First-principles data

Compound; Symmetry; System; Theory; Remark; γ_surf [J/m2]
(100)-oriented Ba3Sr surface; C2/m; 6.1 Å slab; HSE06; doubtful: it includes the strain energy of another functional's geometry; 0.28
MoNi2Cu; P4/mmm; (110) surface, 5.5 Å film; HSE06; doubtful: it includes the strain energy of another functional's geometry; 2.37
(010)-oriented Bi2Te2Se surface; P21/m; 8.7 Å slab; HISS; doubtful: it includes the strain energy of another functional's geometry; 0.17
(11-20)-oriented Pt3Cu surface; R-3m; 6.8 Å slab; optPBE-vdW; doubtful: it includes the strain energy of another functional's geometry; 2.02
(100)-oriented Sr2Pt2Pd2P3 surface; I-4m2; 4.2 Å slab; HSE06; doubtful: it includes the strain energy of another functional's geometry; 1.16
SrCaAu2Zn2; P-3m1; (11-20) surface, 11.3 Å film; r2SCAN+SOC; doubtful: it includes the strain energy of another functional's geometry; 0.87
(100)-oriented TaV5C4 surface; C2/m; 18.4 Å slab; PBEsol; -; 2.63
BaAu2Al3; C2/m; (110) surface, 8.4 Å film; r2SCAN; -; 0.93
(001)-oriented Mg2LaPd surface; Cmcm; 12.4 Å slab; optB88-vdW; doubtful: it includes the strain energy of another functional's geometry; 0.93
(100)-oriented Ga3Al2N2P3 surface; I-4m2; 5.4 Å slab; HSE06; doubtful: it includes the strain energy of another functional's geometry; 1.00
(100)-oriented TlIO4 surface; I41/a; 8.8 Å slab; PET-MAD-S 1.6 (machine-learned potential); -; 0.26
(100)-oriented NpAs2 surface; P4/nmm; 3.9 Å slab; PBEsol; -; 1.35
(110)-oriented KTlSe3 surface; Cmc21; 18.0 Å slab; PET-MAD-S 1.6+D3(BJ) (machine-learned potential); -; 0.33
(010)-oriented LaNi2Zn5 surface; Immm; 3.6 Å slab; PBEsol; -; 1.30
(001)-oriented Pt4NiCu4 surface; I4/mmm; 5.5 Å slab; r2SCAN; doubtful; 1.97
(010)-oriented Ag2CuAl4 surface; Imm2; 9.6 Å slab; HSE06; doubtful: it includes the strain energy of another functional's geometry; 1.00
(100)-oriented Sc5GeTe4 surface; I4/m; 9.1 Å slab; HSE12s+SOC; doubtful: it includes the strain energy of another functional's geometry; 0.82
(100)-oriented BaCu8P4 surface; P-1; 10.1 Å slab; PET-OMat-S (machine-learned potential); -; 0.92
(100)-oriented SrRhSn surface; P4/nmm; 13.4 Å slab; r2SCAN+SOC; doubtful: it includes the strain energy of another functional's geometry; 0.71
(010)-oriented Al2PSb surface; Pmc21; 14.2 Å slab; PBEsol; -; 0.62
(100)-oriented PdGa3 surface; Cmcm; 6.8 Å slab; r2SCAN+SOC; doubtful: it includes the strain energy of another functional's geometry; 0.87
(001)-oriented PbTe2 surface; Pnnm; 11.8 Å slab; HSE06; doubtful: it includes the strain energy of another functional's geometry; 0.21
(10-11)-oriented Ti2Se3 surface; R-3c; 10.3 Å slab; SCAN+rVV10; doubtful: it includes the strain energy of another functional's geometry; 0.93
(010)-oriented PuNiC2 surface; Amm2; 4.5 Å slab; HSE03; doubtful: it includes the strain energy of another functional's geometry; 1.91
(111)-oriented YbPb3 surface; Pm-3m; 5.6 Å slab; r2SCAN; -; 0.52
(11-20)-oriented In4P3As surface; R3m; 8.4 Å slab; PBEsol+D3(BJ); doubtful: it includes the strain energy of another functional's geometry; 0.88
(010)-oriented FrZnI3 surface; Cmc21; 14.7 Å slab; PBEsol; -; 0.06
(110)-oriented Ag7Cu3 surface; P4/mmm; 6.0 Å slab; r2SCAN+rVV10; doubtful: it includes the strain energy of another functional's geometry; 1.40
(110)-oriented ZrPd5In4 surface; P4/mmm; 7.1 Å slab; r2SCAN; -; 0.95
(100)-oriented AgCuHgSiS4 surface; I-4; 11.0 Å slab; LDA; doubtful: it includes the strain energy of another functional's geometry; 0.79
(100)-oriented HfZrN2O surface; I4mm; 8.0 Å slab; HSE06; -; 1.14
(100)-oriented BaCdAsF surface; P4/nmm; 13.1 Å slab; WC; doubtful: it includes the strain energy of another functional's geometry; 0.76